DFT results

Indium on the lead site (In_Pb) in C2PbSi [P-4m2] (1 in every 8 substituted) was studied in DFT-PBEsol, where its substitutional energy equals -0.54 eV.
NiPtSi2 [Pmc21] was studied in DFT-PBEsol, where its density of states within about 0.4 eV of the Fermi energy equals 0.293 states/eV per atom.
Bromine on the selenium site (Br_Se) in Cd2Mg2S3Se [Cmmm] (-1% (010) epitaxial strain ({001} in tetragonal indexing), dopant fraction 1/4) was studied in WC, where its calculated HOMO-LUMO gap equals 0.000 eV.
Within DFT-PBE, Ni3Pd2Pt3Si4 [Pm] is found to have a density of states within about 0.4 eV of the Fermi energy of 0.221 states/eV per atom.
Within DFT (LDA), scandium on the titanium site (Sc_Ti) in ordered Zr0.5Ti0.5O2 [I-4m2] (biaxial ε∥ = -1% on (001), doping level 1/5) is found to have a substitutional energy of 1.47 eV.
The (0001) surface of Mn3Ir [P63/mmc] (4.0 Å film) was studied in DFT (LDA) (remark: doubtful), where its density of states within about 0.2 eV of the Fermi energy equals 1.111 states/eV per atom.
AgAl2CuO4 [P-6m2] was studied in DFT-PBE, where its lowest optical phonon frequency at Γ (imaginary shown as negative) equals 62.73 cm^-1 and its average high-frequency dielectric constant equals 5.672.
Within DFT-HSE06, Al4B24CN27 [P1] is found to have a calculated HOMO-LUMO gap of 2.507 eV and a highest spin magnetic moment among all atomic sites of 0.260 μB.